Computed values

PBEsol ΔSCF on r2SCAN geometries predicts that Hᵢ-Al_Ge in diamond-cubic Ge (space group Fd3̄m) (at the measured lattice, charge 0, atom: Ge with 1 Al at 2.41 Å and 3 Ge at 2.43 to 2.44 Å, 2.4 Å from the defect) (remark: such values missed their lab check; one k-point can split like atoms by about 0.3 eV) has a Ge 2p core-electron binding energy shift (ΔCEBE) relative to the pristine lattice of -0.30 eV.